When Au6PdCo2 (C2/m) is calculated with MACE-MPA-0 (machine-learned potential), the ΔEf is 0.2 eV/atom.
When U2SbN2 (I4/mmm) is calculated with HSE06 (remark: doubtful: it includes the strain energy of another functional's geometry), the ΔEf is -1.5 eV/atom.
When Ni9Y2La (R-3m) is calculated with MACE-MPA-0 (machine-learned potential), the ΔEf is -0.4 eV/atom.
When ZrNiAl (P-62m) is calculated with r2SCAN, the ΔEf is -0.7 eV/atom.
We ran TM on CaO2 (calcium peroxide) (C2/c) (remark: doubtful: it includes the strain energy of another functional's geometry) and found that its ΔEf is -2.1 eV/atom. In the lab, CaO2 (CaC2 type, I4/mmm) shows a formation enthalpy of -157.5 kcal/mol (298 K).
We ran TPSS on InAl2Sb3 (Imm2) (remark: doubtful: it includes the strain energy of another functional's geometry) and found that its ΔEf is -0.1 eV/atom.
When Ni2IrSb6 (P-31m) is calculated with optPBE-vdW (remark: doubtful: it includes the strain energy of another functional's geometry), the ΔEf is -0.2 eV/atom.
We ran N12 on Cu2SiSe3 (Cmc2_1) (remark: doubtful: it includes the strain energy of another functional's geometry) and found that its ΔEf is -0.3 eV/atom.